DFT results

* non-crystalline InGaZnO$_4$ formed by cooling at 270 kelvin per picosecond, In atom (neighbours O at 2.04, 2.13 and 2.26 Å; nearest metal Ga at 3.26 Å; 3.55 Å from the defect) with the most spin in its sphere at an O vacancy holding one H (charge 0; as H on metal; the missing O was bonded to 2 In, 1 Ga and 1 Zn; nearest metals Ga at 1.8 Å, Zn at 1.8 Å, In at 2.3 Å, In at 3.5 Å and In at 3.6 Å): LAK on r2SCAN geometries (remark: not checked against measurements; a learned potential made the glass; the isotropic part lacks core polarization; this form is never the stable one in HSE06) isotropic hyperfine constant A$_{iso}$ of ¹¹⁵In 4777 MHz, A$_{min}$(¹¹⁵In) (hyperfine principal value of smallest magnitude) 4679 MHz, second-strongest principal hyperfine coupling to the indium-115 nucleus 4685 MHz, ¹¹⁵In hyperfine coupling tensor principal component (largest in magnitude) 4968 MHz